Calculated properties

[r2SCAN+rVV10] C7H9LiO9S [P-1]: formation energy from the elements = -0.88 eV atom⁻¹
[r2SCAN] La6NiAg [I4/mmm, no. 139]: formation energy from the elements = -0.09 eV atom⁻¹